Calculated properties

2H-aluminium nitride, nitrogen vacancy neighboring a germanium dopant on an aluminum site (V_N–Ge_Al), charge -1, spin 1/2, about Cs symmetry, nucleus: Al with 3 N at 1.92 to 1.96 Å, 2.77 Å from the atom with the most spin, mean of 2 alike / HSE (remark: this charge is never the stable one) / quadrupole coupling eQVzz/h of ²⁷Al: 5.75 MHz / field-gradient asymmetry η: 0.59 / net spin on the atom (in its Voronoi cell): 0.177 electrons / net s spin on the atom (in its PAW sphere): 0.034 electrons / net p spin on the atom (in its PAW sphere): 0.040 electrons / net d spin on the atom (in its PAW sphere): 0.005 electrons